orthorhombic Mg2Cu5Ga4 (No. 69), neutral copper-on-magnesium antisite defect, 33-atom cell, from the pure elements / SOGGA (remark: doubtful: it includes the strain energy of another functional's geometry) / formation enthalpy: 0.82 eV
2H-tin disulfide, platinum dopant on a tin site, 1 in 9 / HSE06+D3(BJ) (remark: doubtful: it includes the strain energy of another functional's geometry) / substitution energy: 0.11 eV
TaPt2, (001) film, about 8 Å thick ({11-20} on the underlying hexagonal axes), with Nb for the outermost Ta / HSE06 hybrid DFT / theoretical band gap: 0.00 eV
triclinic V2AgO6 (No. 2) / PET-OMat-S (machine-learned potential) / cell volume per atom: 14.6 Å^3/atom
tetragonal Ba2IrO4 (No. 139), (100) face, 8.0 Å film / r2SCAN meta-GGA / electronic density of states near the Fermi level (within about 0.2 eV): 0.722 states/eV per atom
monoclinic Ge2SbPTe6 (No. 6) / revTPSS (remark: doubtful: it includes the strain energy of another functional's geometry) / enthalpy of formation: -0.01 eV atom⁻¹
Ir3CuAl4 (P4/mmm) / MACE-MPA-0 (machine-learned potential) (remark: without LO-TO splitting) / highest-frequency Γ mode without LO–TO splitting: 381 cm-1
monoclinic Cu2Al2Se3Te (No. 5), silver dopant on a copper site, 25% Ag / r2SCAN meta-GGA / theoretical largest gap near E_F: 1.355 eV / theoretical energy gap between occupied and unoccupied states: 1.355 eV
trigonal In2Ga4PAs5 (No. 156), germanium dopant on an indium site (next to 1 As and 3 P), 1 in 8 / r2SCAN+rVV10 (remark: doubtful) / substitution energy: 1.31 eV
Sn2PtS6, neutral vacant tin site in a sheet, 27-atom cell, from the pure elements / PET-OMat-S (machine-learned potential) / formation enthalpy: 4.42 eV
monoclinic FePd8Cu2 (No. 12) / DFT (PBEsol) / theoretical band gap: 0.00 eV
trigonal LiMnIrO6 (No. 149), (11-20) face, 10.0 Å film / PET-OMat-S (machine-learned potential) / γ_surf: 0.53 J/m2
tetragonal NiAu2 (No. 139), palladium dopant on a gold site, 1 in 18 / DFT (PBEsol) / electronic density of states near the Fermi level (within about 0.4 eV): 1.289 states/eV per atom / maximum local spin moment: 0.109 μB
tetragonal MgV2O4 (No. 141), tantalum dopant on a magnesium site, 1 in 4 / DFT (PBEsol) (remark: not the ground state; doubtful: the cells may differ in a second way, such as a distortion that only some of them made, so their differences needn't come from the stated change) / electronic density of states near the Fermi level (within about 0.4 eV): 0.532 states/eV per atom
Tl2CuCl2Br2 (I4/mmm) / LDA+U / electronic density of states near the Fermi level (within about 0.4 eV): 0.418 states/eV per atom
monoclinic Ti2TaW2Mo4 (No. 12), (100) face, 6.4 Å film / r2SCAN+SOC / work function Φ: 4.23 eV
tetragonal Ca5Mg (No. 123), (110) face, 11.1 Å film / DFT (PBEsol) (remark: doubtful) / electronic density of states near the Fermi level (within about 0.2 eV): 1.232 states/eV per atom
Sc5Pd2Au (I4/mcm), Hf substituting for Sc (12-fold site), 1 in 20 / r2SCAN meta-GGA / electronic density of states near the Fermi level (within about 0.4 eV): 1.034 states/eV per atom
monoclinic TaTi2SnS8 (No. 12), neutral vacant sulfur site (site 3 of 4), 24-atom cell / r2SCAN meta-GGA / electronic density of states near the Fermi level (within about 0.4 eV): 0.364 states/eV per atom
tetragonal Ba2InO4 (No. 139) / r2SCAN meta-GGA / lattice constant a: 4.227 angstrom / c-axis lattice parameter: 13.27 angstrom / mass density: 6.349 g/cm3 / mean nearest-neighbour (NN) spacing: 2.257 angstrom / shortest nearest-neighbor distance: 2.114 angstrom
monoclinic TiAl2Br8 (No. 15) / HISS / theoretical energy gap between occupied and unoccupied states: 4.066 eV / maximum local spin moment: 1.737 μB
hexagonal Y3PtZn3Si2 (No. 189), (10-10) face, 11.7 Å film / DFT-LDA (remark: doubtful: it includes the strain energy of another functional's geometry) / γ_surf: 1.60 J/m2
tetragonal Gd2Pd2In (No. 127) / DFT (PBEsol) / total magnetic moment per atom: 2.84 μB per atom
hexagonal Sr3CoC3N3 (No. 176), (0001) face, 8.0 Å film / HSE06 hybrid DFT / electron affinity: 1.59 eV
orthorhombic NbV2W3Mo6 (No. 65), (010) face, 4.7 Å film / HSE06 hybrid DFT / electronic density of states near the Fermi level (within about 0.2 eV): 0.943 states/eV per atom
Mn4CoPd2Ni (I4/mmm) / DFT (PBEsol) / cell volume per atom: 13.1 Å^3/atom
tetragonal HgZnO2 (No. 122), (110) face, 8.8 Å film / DFT-LDA (remark: doubtful: it includes the strain energy of another functional's geometry) / γ_surf: 0.64 J/m2
rhombohedral Al8PAs7 (No. 146), neutral vacant aluminum site (site 2 of 4), 64-atom cell, from the pure elements / DFT (PBEsol) / formation enthalpy: 2.69 eV
orthorhombic Sc4ZrN5 (No. 71), (010) face, 8.9 Å film / HSE06 hybrid DFT / electronic density of states near the Fermi level (within about 0.2 eV): 0.128 states/eV per atom
Bi3Te2Se (P-3m1), Mo substituting for Bi (site 2 of 3), 1 in 18 / mBEEF / total spin magnetic moment of the cell: 2.999 μB / maximum local spin moment: 2.477 μB
monoclinic CaPt2AuO6 (No. 12), fluorine dopant on an oxygen site (3-fold site), 1 in 18 / DFT (PBEsol) / substitution energy: 0.31 eV
Ti2Mo3S10 (Cm), sheet, 1 layer / HSE06+D3(BJ) / ionization energy: 6.33 eV